DFT results

When ZnCu2O3 (Pmmn, #59) is calculated with r2SCAN shifted to the HSE06 gap, the refractive index at long wavelengths is 2.39, the electronic permittivity is 5.72, the refractive index at 589 nm is 2.55, the birefringence at long wavelengths is 0.715, the birefringence at 589 nm is 0.932 and the Abbe number is 11.
We ran r2SCAN+rVV10 shifted to the HSE06 gap on C6H9FO4 (P212121, #19) and found that its refractive index at long wavelengths is 1.56, its electronic permittivity is 2.42, its refractive index at 589 nm is 1.57, its birefringence at long wavelengths is 0.051, its birefringence at 589 nm is 0.053 and its Abbe number is 70.
When GaNaTeS (I212121, #24) is calculated with r2SCAN+rVV10 shifted to the HSE06 gap, the refractive index at long wavelengths is 2.36, the electronic permittivity is 5.58, the refractive index at 589 nm is 2.52, the birefringence at long wavelengths is 0.058, the birefringence at 589 nm is 0.050 and the Abbe number is 11.
We ran r2SCAN+U shifted to the HSE06 gap on strontium ferrate(IV) (C2221, #20) and found that its refractive index at long wavelengths is 3.12, its electronic permittivity is 9.75, its refractive index at 589 nm is 2.75, its birefringence at long wavelengths is 0.396, its birefringence at 589 nm is 1.801 and its onset of direct absorption at 1 per μm is 1.04 eV.
When C12H11NO4 (P-1, #2) is calculated with r2SCAN+rVV10 shifted to the HSE06 gap, the refractive index at long wavelengths is 1.74, the electronic permittivity is 3.02, the refractive index at 589 nm is 1.78, the birefringence at long wavelengths is 0.312, the birefringence at 589 nm is 0.359 and the Abbe number is 24.
When K7O2IBr2 (I4/mmm, #139) is calculated with r2SCAN+rVV10 shifted to the HSE06 gap, the refractive index at long wavelengths is 1.66, the electronic permittivity is 2.75, the refractive index at 589 nm is 1.72, the birefringence at long wavelengths is 0.014, the birefringence at 589 nm is 0.007 and the onset of direct absorption at 1 per μm is 2.41 eV.
When MoTl2LiCl6 (R-3m, #166) is calculated with r2SCAN+U+rVV10 shifted to the HSE06 gap, the refractive index at long wavelengths is 2.06, the electronic permittivity is 4.25, the refractive index at 589 nm is 2.13, the birefringence at long wavelengths is 0.013, the birefringence at 589 nm is 0.016 and the Abbe number is 20.
We ran r2SCAN shifted to the HSE06 gap on GdErAg2S4 (Cmm2) and found that its refractive index at long wavelengths is 2.59, its electronic permittivity is 6.71, its refractive index at 589 nm is 2.80, its birefringence at long wavelengths is 0.091, its birefringence at 589 nm is 0.096 and its onset of direct absorption at 1 per μm is 2.79 eV.
We ran r2SCAN shifted to the HSE06 gap + SOC on Bi(HSeO3)(SeO3) (Cmc21) and found that its refractive index at long wavelengths is 1.88, its electronic permittivity is 3.54, its refractive index at 589 nm is 1.93, its birefringence at long wavelengths is 0.144, its birefringence at 589 nm is 0.161 and its Abbe number is 26.
We ran r2SCAN shifted to the HSE06 gap on K5PO4F2 (Amm2, #38) and found that its refractive index at long wavelengths is 1.48, its electronic permittivity is 2.19, its refractive index at 589 nm is 1.49, its birefringence at long wavelengths is 0.004, its birefringence at 589 nm is 0.005 and its Abbe number is 75.
When BiCsGeTe3 (P21/m, #11) is calculated with r2SCAN shifted to the HSE06 gap + SOC, the refractive index at long wavelengths is 3.56, the electronic permittivity is 12.7, the refractive index at 589 nm is 3.82, the birefringence at long wavelengths is 0.977, the birefringence at 589 nm is 0.572 and the onset of direct absorption at 1 per μm is 1.10 eV.
When PbLi2I4 (C2/m, #12) is calculated with r2SCAN shifted to the HSE06 gap + SOC, the refractive index at long wavelengths is 2.29, the electronic permittivity is 5.24, the refractive index at 589 nm is 2.52, the birefringence at long wavelengths is 0.107, the birefringence at 589 nm is 0.180 and the onset of direct absorption at 1 per μm is 2.52 eV.
We ran r2SCAN shifted to the HSE06 gap on Rh2NiNa2S6 (C2/m, #12) and found that its refractive index at long wavelengths is 3.29, its electronic permittivity is 10.8, its refractive index at 589 nm is 3.62, its birefringence at long wavelengths is 0.861, its birefringence at 589 nm is 2.310 and its onset of direct absorption at 1 per μm is 1.56 eV.
We ran r2SCAN+rVV10 shifted to the HSE06 gap on Sr2PaP3 (C2/m) and found that its refractive index at long wavelengths is 3.18, its electronic permittivity is 10.1, its refractive index at 589 nm is 4.20, its birefringence at long wavelengths is 0.194, its birefringence at 589 nm is 0.848 and its onset of direct absorption at 1 per μm is 1.71 eV.
When Li3Y2US6 (C2/m) is calculated with r2SCAN shifted to the HSE06 gap, the refractive index at long wavelengths is 2.67, the electronic permittivity is 7.11, the refractive index at 589 nm is 2.19, the birefringence at long wavelengths is 0.507, the birefringence at 589 nm is 0.225 and the onset of direct absorption at 1 per μm is 0.97 eV.
We ran r2SCAN shifted to the HSE06 gap on Cr3Ag8O12I2 (P63/m, #176) and found that its refractive index at long wavelengths is 2.48, its electronic permittivity is 6.17, its refractive index at 589 nm is 2.74, its birefringence at long wavelengths is 0.053, its birefringence at 589 nm is 0.065 and its onset of direct absorption at 1 per μm is 2.61 eV.